Computed values

| Crystal | Space group | Case | Method | Remark | Result |
|---|---|---|---|---|---|
| rock-salt ZrN | Fm-3m | r2SCAN structure | HSE06 + Boltzmann transport with a constant mean free path | the same calculation in r2SCAN missed its lab check | apparent carrier density from the size of the mean Hall coefficient at 295 K 5.05 ×10²² cm⁻³; Hall mobility at 295 K per nm of mean free path 1.84 cm²/(V s) |
| Ru$_{5}$Mg$_{2}$B$_{4}$ | Pbam | after r2SCAN structural relaxation, unit cell with c < a < b | LAK + Boltzmann transport with a constant mean free path | the same calculation in r2SCAN missed its lab check; so anisotropic that a polycrystal's value can lie far from the mean | apparent carrier density from the size of the mean Hall coefficient at 295 K 2.82 ×10²² cm⁻³; Hall mobility at 295 K per nm of mean free path 1.24 cm²/(V s) |
| YNi12B6 | R-3m | r2SCAN structure | LAK + Boltzmann transport with a constant mean free path | the same calculation in r2SCAN missed its lab check | apparent carrier density from the size of the mean Hall coefficient at 295 K 23.0 ×10²² cm⁻³; Hall mobility at 295 K per nm of mean free path 0.198 cm²/(V s) |
| Sn$_{5}$Rh$_{6}$B$_{2}$ | P$\bar{6}$2m | geometry optimized at the r²SCAN level | HSE06 + Boltzmann transport with a constant mean free path | the same calculation in r2SCAN missed its lab check | apparent carrier density from the size of the mean Hall coefficient at 295 K 5.81 ×10²² cm⁻³; Hall mobility at 295 K per nm of mean free path 0.458 cm²/(V s) |
| PdYGe | Imm2 | r2SCAN-relaxed structure, a < c < b | r2SCAN + Boltzmann transport with a constant mean free path | this method missed its lab check; so anisotropic that a polycrystal's value can lie far from the mean | apparent carrier density from the size of the mean Hall coefficient at 295 K 1.26 ×10²² cm⁻³; Hall mobility at 295 K per nm of mean free path 1.89 cm²/(V s) |
| α-gallium | - | r2SCAN-relaxed structure, a < c < b | LAK + Boltzmann transport with a constant mean free path | the same calculation in r2SCAN missed its lab check; so anisotropic that a polycrystal's value can lie far from the mean | apparent carrier density from the size of the mean Hall coefficient at 295 K 4.01 ×10²² cm⁻³; Hall mobility at 295 K per nm of mean free path 0.716 cm²/(V s) |
| SnCa | Cmcm | after r2SCAN structural relaxation, unit cell with c < a < b | r2SCAN + spin-orbit coupling + Boltzmann transport with a constant mean free path | the same calculation in r2SCAN missed its lab check | apparent carrier density from the size of the mean Hall coefficient at 295 K 0.849 ×10²² cm⁻³; Hall mobility at 295 K per nm of mean free path 2.30 cm²/(V s) |
| YIr3 | R-3m | r2SCAN structure | LAK + Boltzmann transport with a constant mean free path | the same calculation in r2SCAN missed its lab check | apparent carrier density from the size of the mean Hall coefficient at 295 K 4.35 ×10²² cm⁻³; Hall mobility at 295 K per nm of mean free path 0.936 cm²/(V s) |
| Ga$_{2}$Y | P6/mmm | geometry optimized at the r²SCAN level | r2SCAN + spin-orbit coupling + Boltzmann transport with a constant mean free path | the same calculation in r2SCAN missed its lab check; the lattice has imaginary phonons at 295 K in one or more functionals | apparent carrier density from the size of the mean Hall coefficient at 295 K 8.74 ×10²² cm⁻³; Hall mobility at 295 K per nm of mean free path 0.455 cm²/(V s) |
| Sn$_{2}$Mg$_{2}$Ba | P4/nmm | geometry optimized at the r²SCAN level | r2SCAN + Boltzmann transport with a constant mean free path | this method missed its lab check; may not be converged; so anisotropic that a polycrystal's value can lie far from the mean | apparent carrier density from the size of the mean Hall coefficient at 295 K 2.46 ×10²² cm⁻³; Hall mobility at 295 K per nm of mean free path 0.509 cm²/(V s) |
| SnLa | Cmcm | after r2SCAN structural relaxation, unit cell with c < a < b | r2SCAN + Boltzmann transport with a constant mean free path | this method missed its lab check; so anisotropic that a polycrystal's value can lie far from the mean | apparent carrier density from the size of the mean Hall coefficient at 295 K 2.18 ×10²² cm⁻³; Hall mobility at 295 K per nm of mean free path 1.22 cm²/(V s) |
| Ta5Ge3B | P63/mcm | r2SCAN structure | LAK + Boltzmann transport with a constant mean free path | the same calculation in r2SCAN missed its lab check | apparent carrier density from the size of the mean Hall coefficient at 295 K 8.98 ×10²² cm⁻³; Hall mobility at 295 K per nm of mean free path 0.426 cm²/(V s) |
| Y5Al3C4 | P4/mbm | r2SCAN structure | r2SCAN + Boltzmann transport with a constant mean free path | this method missed its lab check | apparent carrier density from the size of the mean Hall coefficient at 295 K 0.835 ×10²² cm⁻³; Hall mobility at 295 K per nm of mean free path 2.34 cm²/(V s) |
| C15 TaV2 | Fd-3m | r2SCAN structure | LAK + Boltzmann transport with a constant mean free path | the same calculation in r2SCAN missed its lab check | apparent carrier density from the size of the mean Hall coefficient at 295 K 2.13 ×10²² cm⁻³; Hall mobility at 295 K per nm of mean free path 2.68 cm²/(V s) |
| YPd2Sn | Fm-3m | r2SCAN structure | r2SCAN + Boltzmann transport with a constant mean free path | this method missed its lab check; the lattice has imaginary phonons at 295 K in one or more functionals | apparent carrier density from the size of the mean Hall coefficient at 295 K 1.75 ×10²² cm⁻³; Hall mobility at 295 K per nm of mean free path 2.50 cm²/(V s) |
| OsHfSi | P$\bar{6}$2m | geometry optimized at the r²SCAN level | r2SCAN + Boltzmann transport with a constant mean free path | this method missed its lab check; so anisotropic that a polycrystal's value can lie far from the mean | apparent carrier density from the size of the mean Hall coefficient at 295 K 1.07 ×10²² cm⁻³ |
| Nb$_{4}$N$_{5}$ | I4/m | geometry optimized at the r²SCAN level | r2SCAN + spin-orbit coupling + Boltzmann transport with a constant mean free path | the same calculation in r2SCAN missed its lab check; so anisotropic that a polycrystal's value can lie far from the mean | apparent carrier density from the size of the mean Hall coefficient at 295 K 1.15 ×10²² cm⁻³ |
| Laves phase Bi$_{2}$Rb | - | geometry optimized at the r²SCAN level | r2SCAN + spin-orbit coupling + Boltzmann transport with a constant mean free path | the same calculation in r2SCAN missed its lab check; without dispersion, so weakly bound layers or chains may lie too far apart | apparent carrier density from the size of the mean Hall coefficient at 295 K 1.93 ×10²² cm⁻³; Hall mobility at 295 K per nm of mean free path 1.50 cm²/(V s) |
| InPt$_{5}$As | P4/mmm | geometry optimized at the r²SCAN level | LAK + Boltzmann transport with a constant mean free path | the same calculation in r2SCAN missed its lab check | apparent carrier density from the size of the mean Hall coefficient at 295 K 2.43 ×10²² cm⁻³; Hall mobility at 295 K per nm of mean free path 0.636 cm²/(V s) |
| Nb4AlC3 | P63/mmc | r2SCAN structure | PBEsol + Boltzmann transport with a constant mean free path | the same calculation in r2SCAN missed its lab check; so anisotropic that a polycrystal's value can lie far from the mean | apparent carrier density from the size of the mean Hall coefficient at 295 K 0.624 ×10²² cm⁻³; Hall mobility at 295 K per nm of mean free path 4.42 cm²/(V s) |
| Pd5HgAs | P4/mmm | r2SCAN structure | PBEsol + Boltzmann transport with a constant mean free path | the same calculation in r2SCAN missed its lab check | apparent carrier density from the size of the mean Hall coefficient at 295 K 4.54 ×10²² cm⁻³; Hall mobility at 295 K per nm of mean free path 1.01 cm²/(V s) |
| Ga$_{9}$Pd$_{2}$Lu$_{3}$ | Immm | r2SCAN-optimized geometry with lattice parameters a < b < c | r2SCAN + Boltzmann transport with a constant mean free path | this method missed its lab check; the bands' parts of the mean Hall coefficient nearly cancel, so unequal scattering could change even its sign | apparent carrier density from the size of the mean Hall coefficient at 295 K 5.42 ×10²² cm⁻³; Hall mobility at 295 K per nm of mean free path 0.321 cm²/(V s) |
| full-Heusler SnHfNi$_{2}$ | Fm$\bar{3}$m | geometry optimized at the r²SCAN level | r2SCAN + Boltzmann transport with a constant mean free path | this method missed its lab check | apparent carrier density from the size of the mean Hall coefficient at 295 K 1.96 ×10²² cm⁻³; Hall mobility at 295 K per nm of mean free path 2.34 cm²/(V s) |
| Ga$_{2}$PtLi | Fm$\bar{3}$m | geometry optimized at the r²SCAN level | r2SCAN + Boltzmann transport with a constant mean free path | this method missed its lab check | apparent carrier density from the size of the mean Hall coefficient at 295 K 2.81 ×10²² cm⁻³; Hall mobility at 295 K per nm of mean free path 2.02 cm²/(V s) |
| C14 Os$_{2}$Zr | - | geometry optimized at the r²SCAN level | r2SCAN + Boltzmann transport with a constant mean free path | this method missed its lab check; the bands' parts of the mean Hall coefficient nearly cancel, so unequal scattering could change even its sign | apparent carrier density from the size of the mean Hall coefficient at 295 K 4.02 ×10²² cm⁻³; Hall mobility at 295 K per nm of mean free path 0.975 cm²/(V s) |
| SrPt2As2 | P21/c | r2SCAN structure, axes b < c < a | PBEsol + Boltzmann transport with a constant mean free path | the same calculation in r2SCAN missed its lab check; so anisotropic that a polycrystal's value can lie far from the mean | apparent carrier density from the size of the mean Hall coefficient at 295 K 9.02 ×10²² cm⁻³; Hall mobility at 295 K per nm of mean free path 0.323 cm²/(V s) |
| Ga$_{2}$Pt$_{2}$Ba | P2$_{1}$/c | r2SCAN-relaxed structure, b < c < a | HSE06 + Boltzmann transport with a constant mean free path | the same calculation in r2SCAN missed its lab check; so anisotropic that a polycrystal's value can lie far from the mean | apparent carrier density from the size of the mean Hall coefficient at 295 K 0.681 ×10²² cm⁻³; Hall mobility at 295 K per nm of mean free path 2.71 cm²/(V s) |
| Pd3Pb | Pm-3m | r2SCAN structure | r2SCAN + Boltzmann transport with a constant mean free path | this method missed its lab check | apparent carrier density from the size of the mean Hall coefficient at 295 K 0.102 ×10²² cm⁻³; Hall mobility at 295 K per nm of mean free path 9.84 cm²/(V s) |
| Pt$_{9}$Sc$_{5}$Si$_{7}$ | P$\bar{6}$ | geometry optimized at the r²SCAN level | HSE06 + Boltzmann transport with a constant mean free path | the same calculation in r2SCAN missed its lab check; so anisotropic that a polycrystal's value can lie far from the mean | apparent carrier density from the size of the mean Hall coefficient at 295 K 0.443 ×10²² cm⁻³; Hall mobility at 295 K per nm of mean free path 1.99 cm²/(V s) |
| La$_{2}$Li$_{2}$Ge$_{3}$ | Cmcm | r2SCAN-relaxed structure, a < c < b | r2SCAN + spin-orbit coupling + Boltzmann transport with a constant mean free path | the same calculation in r2SCAN missed its lab check; so anisotropic that a polycrystal's value can lie far from the mean | apparent carrier density from the size of the mean Hall coefficient at 295 K 0.683 ×10²² cm⁻³; Hall mobility at 295 K per nm of mean free path 1.14 cm²/(V s) |
| CdAuLa | P$\bar{6}$2m | geometry optimized at the r²SCAN level | HSE06 + Boltzmann transport with a constant mean free path | the same calculation in r2SCAN missed its lab check | apparent carrier density from the size of the mean Hall coefficient at 295 K 3.46 ×10²² cm⁻³; Hall mobility at 295 K per nm of mean free path 1.16 cm²/(V s) |
| L21 AlZrCu$_{2}$ | - | geometry optimized at the r²SCAN level | LAK + Boltzmann transport with a constant mean free path | the same calculation in r2SCAN missed its lab check | apparent carrier density from the size of the mean Hall coefficient at 295 K 3.19 ×10²² cm⁻³; Hall mobility at 295 K per nm of mean free path 1.57 cm²/(V s) |